First-principles data

[r2SCAN+rVV10] PdRh₃Se₈ (palladium rhodium selenide) (C2/m): average Pd Bader charge = 0.27 e, average Rh Bader charge = 0.31 e, average Se Bader charge = -0.15 e
[DFT (r2SCAN)] Ti-V-Al compound Ti₂V₂Al (C2/m): average Ti Bader charge = 0.74 e, average V Bader charge = -0.30 e, average Al Bader charge = -0.90 e
[r2SCAN+U] monazite-type cerous arsenate: average Ce Bader charge = 2.29 e, average As Bader charge = 2.82 e, average O Bader charge = -1.28 e
[DFT (r2SCAN)] Ca-Ni-Cu compound Ca₃Ni₈Cu (R-3m): average Ca Bader charge = 1.29 e, average Ni Bader charge = -0.42 e, average Cu Bader charge = -0.52 e
[DFT (r2SCAN)] Fe-Co-Pt compound Fe₂Co₃Pt₄ (C2/m): average Fe Bader charge = 0.80 e, average Co Bader charge = 0.42 e, average Pt Bader charge = -0.71 e
[r2SCAN+rVV10] YVS₄ (yttrium vanadium sulfide) (P-1): average Y Bader charge = 2.02 e, average V Bader charge = 1.60 e, average S Bader charge = -0.91 e
[DFT (r2SCAN)] Fe-Co compound FeCo₅ (Cmmm): average Fe Bader charge = 0.27 e, average Co Bader charge = -0.05 e
[DFT (r2SCAN)] Cu-Au-Zn compound CuAu₅Zn₈ (I-4): average Cu Bader charge = -0.33 e, average Au Bader charge = -0.67 e, average Zn Bader charge = 0.46 e
[DFT (r2SCAN)] CsPt(SO₄)₂ (P-1): average Cs Bader charge = 0.94 e, average Pt Bader charge = 1.32 e, average S Bader charge = 4.00 e, average O Bader charge = -1.28 e
[r2SCAN+rVV10] MgGa₂Cl₆ (magnesium gallium chloride) (C2/c): average Mg Bader charge = 1.73 e, average Ga Bader charge = 1.13 e, average Cl Bader charge = -0.67 e
[r2SCAN+rVV10] C₁₄H₁₄Cu₂I₂N₄ (P-1): average Cu Bader charge = 0.62 e, average C Bader charge = 0.29 e, average N Bader charge = -1.30 e, average H Bader charge = 0.08 e, average I Bader charge = -0.58 e
[DFT (r2SCAN)] Ca₂GaN (calcium gallium nitride) (Cmcm): average Ca Bader charge = 1.37 e, average Ga Bader charge = -0.75 e, average N Bader charge = -2.00 e
[r2SCAN+rVV10] Ca₄TeSe₃ (P2/c): average Ca Bader charge = 1.49 e, average Te Bader charge = -1.45 e, average Se Bader charge = -1.51 e
[r2SCAN+rVV10] Bi₆SiTe₁₀ (R-3m): average Bi Bader charge = 0.76 e, average Si Bader charge = 0.47 e, average Te Bader charge = -0.50 e
[DFT (r2SCAN)] Ca-Ag-Al compound CaAg₆Al₄ (P-6m2): average Ca Bader charge = 1.43 e, average Ag Bader charge = -0.92 e, average Al Bader charge = 1.02 e
[DFT (r2SCAN)] La3YMn4Si4 (P4mm): average La Bader charge = 1.16 e, average Y Bader charge = 1.50 e, average Mn Bader charge = 0.34 e, average Si Bader charge = -1.58 e